DFT results

Si(111) with a full monolayer of atomic H in atop positions, ordered monolayer of the alkyne C12H5F17 (Si-H* + R-C≡CH → Si-CH=CHR*, R = 1H,1H,2H,2H-perfluorodecyl) by r2SCAN+rVV10 on rev-vdW-DF2 geometries (remark: this kind of calculation missed its lab check) → energetically most favorable coverage on a per-molecule basis (out of 2.23, 2.61 and 3.13) 3.13 molecules/nm²
hexagonal Ir2Mg (P63/mmc), DFT-r2SCAN optimised crystal structure by HSE06 hybrid DFT → mean Fermi velocity v_F 5.80 ×10⁵ m/s
anatase TiO2 with 2 Al for Ti and 1 O vacancy in 16 formula units, lowest arrangement found, stress-free, space group P2/m, the ideal anatase cell's axes a ≤ b, single domain at 0 K and fixed strain by DFT-LDA (remark: the same calculation in r2SCAN+rVV10 missed its lab check; its symmetry isn't settled) → ε_r along b between E = −1 and +1 MV/cm 45.7, b-axis polarization induced by an electric field of 1 MV/cm 3.96 μC/cm², volumetric capacitive energy density at 1 MV cm⁻¹ along b 1.97 J/cm³
diffusion of the Si vacancy along the coincidence interface of C54 TiSi2(001) with Si-terminated 3C-SiC(111), surface unit cell ratio 3:7, rotation angle 10.7°, SiC strain 1.6% and 1%, axis convention a < b < c by RPBE (remark: the same calculation in r2SCAN missed its lab check; an idealized interface; may depend on the cell's width) → defect segregation energy with respect to bulk TiSi2 (negative = bound) -1.76 eV
amorphous indium gallium zinc oxide with an atomic ratio of In:Ga:Zn = 1:1:2, O atom (bonded to 2 In and 2 Zn; 3.16 Å from the defect) at an O vacancy holding one H (charge +1; as H on metal; the missing O was bonded to 1 In, 1 Ga and 1 Zn; nearest metals Ga at 1.6 Å, In at 2.1 Å, Zn at 2.4 Å, Zn at 3.2 Å and Zn at 3.3 Å) by r2SCAN meta-GGA (remark: not checked against measurements; a learned potential made the glass; without the cell's charged background, about 0.2 eV higher per unit of positive charge; with the core hole its sign may differ) → O 1s binding energy shift in the initial-state approximation, relative to the O mean in the pristine film 0.00 eV, initial-state O 1s core-level binding energy shift relative to the same atom in the defect-free structure 0.10 eV
reaction of SiH(NH2)2-NHSiH3 (H-rich nitride or polysilazane model cluster) with liquid water to break the Si–N bond, associative mechanism, in pure water, 3 extra water molecules treated explicitly by ωB97M-V/C-PCM//B3LYP-D4 (remark: this method missed its lab check; the change with temperature is unreliable; ωB97M-V's Si-N barriers are far below those from measured etch rates) → lg(k/s⁻¹) per bond from Eyring theory in pure H2O at 80 °C 0.0, lg(k/s⁻¹) per bond from Eyring theory in pure H2O at 160 °C 0.9
an adlayer of atomic F on Si-terminated ZrSi2(021) (axes c < a < b), 0.92 nm² cell by RPBE//rev-vdW-DF2 (remark: not checked against measurements; the surface itself rearranges; may be far too high, as forms that rebuild the surface were set aside) → adsorbate formation energy averaged over the layer, 15.3 nm⁻², with the chemical potential set by F2(g) -3.68 eV, adsorbate formation energy averaged over the layer, 17.5 nm⁻², with the chemical potential set by F2(g) -3.61 eV, adsorbate formation energy averaged over the layer, 18.6 nm⁻², with the chemical potential set by F2(g) -3.57 eV
reaction MoCl(g) + e⁻ → Mo⁺(g) + Cl⁻(g) + e⁻ by B2GP-PLYP-D3(BJ)//ωB97X-D3(BJ) (remark: not checked against measurements) → 0 K thermochemical threshold energy 7.30 eV
molybdenite (MoS2) (P63/mmc), Mo-site Ba, Δμ_i = 0 for all elements, relative to the elemental phases by rev-vdW-DF2 with HSE06 band edges (remark: not converged with the cell's size; not checked against measurements) → defect formation energy with E_F halfway between the VBM and CBM 4.90 eV, preferred defect charge q with the electron chemical potential at mid-gap -1 e
gas-phase reaction BMe2(iPr) → BMe2 + iPr by a collision-limit estimate on ωB97M(2)//PBE0-D3(BJ) (remark: not checked against measurements) → log10 of the upper limit to the high-pressure-limit rate constant (s⁻¹) at 200 °C -25.0, log10 of the upper limit to the high-pressure-limit rate constant (s⁻¹) at 300 °C -17.1, log10 of the upper limit to the high-pressure-limit rate constant (s⁻¹) at 400 °C -11.6
bare TiN(100), dicarbonyl(methylcyclopentadienyl)(nitrosyl)molybdenum adsorbed on a full inhibitor layer of bis(dimethylamino)dimethylsilane (bound by SiMe2(NMe2)2 → SiC4H12N* + C2H6N*; 1.1 per nm²), less one molecule per cell,, 1.78 nm² cell by rev-vdW-DF2//r2SCAN+rVV10 (remark: not checked against measurements; its electronic state is in doubt) → molecular E_ads, negative for exothermic adsorption -2.40 eV
the gas-phase reaction Sn(NEt2)2 → SnH(NEt2) + EtN=CHMe by ωB97M(2)//PBE0-D3(BJ) (remark: not checked against measurements) → single-step barrier height in enthalpy at 298 K 122.5 kJ mol⁻¹
aqueous conversion of [NbO(C3H2O4)(OH)(H2O)2] (distorted octahedral, singlet, ligand bound by 2 carboxyl O) to [NbO(C3H3O4)(OH)2(H2O)] (octahedral, singlet, ligand bound by 2 carboxyl O, protonated at carboxyl O), balanced by liquid water; ligand, in any protonation state: malonate by r2SCAN-D4/SMD//B3LYP-D4 with no outer waters (remark: not checked against measurements) → standard ΔG at 25 °C 0.2 kJ mol⁻¹
orthorhombic RhTaTe4 (Pmn21), r2SCAN-relaxed structure, a < b < c by GGA-PBEsol (remark: without dispersion, so weakly bound layers or chains may lie too far apart) → areal ballistic conductance for transport normal to the (001) plane 0.0328 ×10¹⁵ S/m², areal ballistic conductance for transport normal to the (100) plane 0.0757 ×10¹⁵ S/m², areal ballistic conductance for transport normal to the (010) plane 0.0320 ×10¹⁵ S/m², areal ballistic conductance for transport normal to the (110) plane 0.0731 ×10¹⁵ S/m², areal ballistic conductance for transport normal to the (101) plane 0.0743 ×10¹⁵ S/m², areal ballistic conductance for transport normal to the (011) plane 0.0349 ×10¹⁵ S/m²
an isolated pair of neutral K and In atoms, lowest electronic state found, relative to the separate atoms by scalar-relativistic PBE0 (remark: not checked against measurements) → potential energy of interaction with the atoms 0.6 Å apart 973.3 eV, potential energy of interaction with the atoms 0.7 Å apart 570.5 eV, potential energy of interaction with the atoms 0.8 Å apart 346.2 eV, potential energy of interaction with the atoms 0.9 Å apart 220.9 eV, potential energy of interaction with the atoms 1 Å apart 146.9 eV, potential energy of interaction with the atoms 1.1 Å apart 100.3 eV
Mo(PhMe)2 adsorbed on Mo(110) by rev-vdW-DF2 (remark: this method missed its lab check) → energy of adsorption (negative = exothermic) -2.06 eV, energy of formation from Mo(s), CH4(g) and H2(g) 13.06 eV